crystal & symmetry & system & functional & remark & electron affinity [eV] & expt. \\
\hline
K$_{2}$HfH$_{6}$ & #189 & (10$\bar{1}$0) facet, 16.3 Å film & WC & - & 0.72 & - \\
RhNbO$_{4}$ & #13 & (001) facet, 12.8 Å film & DFT (r2SCAN) & - & 5.52 & - \\
In$_{6}$P$_{5}$As & #5 & (100) facet, 6.3 Å film & DFT (LDA) & - & 4.80 & - \\
Ga$_{3}$B$_{2}$P$_{3}$Sb$_{2}$ & #160 & (11$\bar{2}$0) facet, 7.5 Å film & DFT (r2SCAN) & - & 4.21 & - \\
ordered Mg$_{0.2}$Cd$_{0.8}$O & #82 & (100) facet, 7.8 Å film & DFT (PBEsol) & - & 5.30 & - \\
GaAlSb2 & I-42d & (110) surface, 17.4 Å film & hybrid DFT (HSE06) & - & 3.87 & - \\
HfSn2S3Se3 & - & Pb substituting for Sn (next to 4 S and 2 Se) in a sheet, 16.7% Pb & DFT (r2SCAN) & - & 5.88 & - \\
Ca$_{2}$RhF$_{8}$ & #12 & (001) facet, 4.2 Å film & vdW-DF2 & - & 8.06 & - \\
SnS & P4/nmm & (001) surface, 17.2 Å film & optB86b-vdW & - & 3.62 & SnS (Pnma): electron affinity 3.65 eV (single crystal, 300 K, XPS and IPES) \\
Ba4SiCl4 & C2/m & (001) surface, 9.7 Å film & hybrid DFT (HSE06) & - & 1.91 & - \\
La$_{2}$YCu$_{3}$O$_{6}$ & #12 & (110) facet, 10.8 Å film & DFT (r2SCAN) & - & 1.34 & - \\
Mg2BN2Br & - & (010) film, about 10 Å thick, with P for the outermost B & WC & - & 2.82 & - \\
Nb$_{3}$TeI$_{7}$ & #156 & isolated sheet, 3 layers & DFT (LDA) & doubtful & 4.39 & - \\
Tl2MnCl2Br4 & I4/mmm & (101) surface, 22.8 Å film & r²SCAN+rVV10 & - & 6.10 & - \\
Hf3N4 & C2/m & (001) surface, 5.4 Å film & hybrid DFT (HSE06) & - & 2.72 & - \\
TlTaSe$_{3}$ & #62 & (001) facet, 22.1 Å film & HISS & - & 4.62 & - \\